Q: What does MS-B86bl give for a Zr2Ni4ZnAl(10-10) slab in P-3m1 (10.5 Å film) (remark: doubtful: it includes the strain energy of another functional's geometry)?
A: The E_surf is 2.39 J/m².

Q: What does MACE-MPA-0 (machine-learned potential) give for MoRu3Al2 in Cmmm?
A: The enthalpy of formation is -0.49 eV/atom.

Task: estimate the HISS result for a SrLaZn2Si2(11-20) slab in P-3m1 (8.4 Å film).
Answer: work function φ 3.17 eV

Task: estimate the HSE06 hybrid DFT result for a Cu dopant on a Be site in BaBePH in P3m1 (1 in 9) (remark: doubtful).
Answer: total spin moment per cell 1 Bohr magnetons and largest on-site spin moment 0.243 Bohr magnetons

Q: What does HSE06 hybrid DFT give for a RbBS3(001) slab in P2_1/c (5.6 Å film)?
A: The ionization energy is 5.34 eV.

Task: estimate the DFT (PBEsol) result for a Pt2Ni(001) slab in I4/mmm (22.0 Å film).
Answer: magnetic moment 0.48 μ_B/atom

Task: estimate the DFT (PBEsol) result for Mn substituting for Ta in Ta2WGe3Si3 in C2 (1 in 6).
Answer: D(E) averaged from about 0.4 eV below to about 0.4 eV above EF 0.332 states/eV per atom

Task: estimate the r2SCAN meta-GGA result for a KYTe2(10-10) slab in R-3m (5.1 Å film).
Answer: mean distance to the closest neighbouring atom 3.119 angstrom, z_max − z_min of the slab's atomic positions 5.173 angstrom and minimum interatomic distance 2.890 angstrom

Q: What does MACE-MPA-0 (machine-learned potential) give for Hf12Co3Pt in Fm-3?
A: The mean atomic volume is 19.3 A^3/atom.

Task: estimate the r2SCAN meta-GGA result for a sheet of NiV2F12 in P-1 (1 layer) (remark: doubtful).
Answer: hole effective mass (harmonic mean over directions) 8.251 m0

Q: What does rev-vdW-DF2 give for ZnWS4 in C2/c?
A: The enthalpy of formation is -0.49 eV/atom.

Task: estimate the optB88-vdW result for In2SnSe3 in P2_1/m.
Answer: theoretical largest gap near EF 0.430 eV and theoretical electronic gap between occupied and empty levels 0.430 eV

Q: What does SevenNet-0 (machine-learned potential) give for MgZr6Bi2 in P-62m?
A: The minimum optical phonon frequency ω_min at the Γ point (imaginary modes negative) is 66.36 cm⁻¹.

Task: estimate the r²SCAN+rVV10 result for a Bi dopant on a Se site in CsGaSe2 in C2/c (1 in 16).
Answer: theoretical electronic gap between occupied and empty levels 0.999 eV

Q: What does r²SCAN+rVV10 give for a neutral P self-interstitial in PdMoP2 in P6_3/mmc (32-atom cell, from the pure elements) (remark: doubtful: it includes the strain energy of another functional's geometry)?
A: The E_f is 2.66 eV.

Q: What does r²SCAN+rVV10 give for an In dopant on a Ca site in double perovskite Ca2CoTeO6 (1 in 8)?
A: The total spin moment per cell is 11.07 Bohr magnetons and the largest on-site spin moment is 2.559 Bohr magnetons.